First-principles data

- Mo [Im-3m], cleavage along a (100) plane doped with Ta at Mo sites, Γ_Ta = 2.52 nm⁻² (1 per 4 primitive 2D cells), cell charge q = 0, cleaved between atomic planes spaced by 1.58 Å: r2SCAN+rVV10 on r2SCAN geometries (remark: not checked against measurements; may be of another magnetic state; r2SCAN probably overstates the clean faces' magnetism) change in rigid work of separation per Ta atom relative to the pure crystal 0.14 eV, rigid-block cohesive strength estimated at the separation of maximum traction in r2SCAN 45.1 GPa, relative change in maximum cleavage stress with respect to the pristine crystal, estimated at the separation where the r²SCAN traction peaks 1.2 %